Simulation summary

- monoclinic ordered Ba₀.₅Ca₁.₅SnSb₂ [C2, No. 5]: DFT (r2SCAN) shortest distance from Ca to its first shell of neighbours 3.300 Å, longest distance from Ca to its first shell of neighbours 3.508 Å
- monoclinic Ca₂MoO₅ [C2, No. 5]: hybrid DFT (HSE06) shortest distance from Ca to its first shell of neighbours 2.271 Å, longest distance from Ca to its first shell of neighbours 2.640 Å
- monoclinic Ca₂La₂Pd₂CuAg [Cm, No. 8]: DFT (r2SCAN) shortest distance from Ca to its first shell of neighbours 3.065 Å, longest distance from Ca to its first shell of neighbours 3.180 Å
- monoclinic CaRu₂S₅O [Cm, No. 8]: DFT (r2SCAN) shortest distance from Ca to its first shell of neighbours 2.227 Å, longest distance from Ca to its first shell of neighbours 2.227 Å
- monoclinic ordered Sr₀.₅Ca₀.₅P₂ [C2, No. 5]: DFT (r2SCAN) shortest distance from Ca to its first shell of neighbours 2.864 Å, longest distance from Ca to its first shell of neighbours 3.183 Å
- Ca2BiNbO6 [C2/m]: hybrid DFT (HSE06) shortest distance from Ca to its first shell of neighbours 2.329 Å, longest distance from Ca to its first shell of neighbours 2.412 Å
- Ca2N2Br [C2/c]: DFT (r2SCAN) shortest distance from Ca to its first shell of neighbours 2.236 Å, longest distance from Ca to its first shell of neighbours 2.710 Å
- monoclinic Sr₂CaGa₂As₄ [C2/m, No. 12]: DFT (r2SCAN) shortest distance from Ca to its first shell of neighbours 2.971 Å, longest distance from Ca to its first shell of neighbours 3.369 Å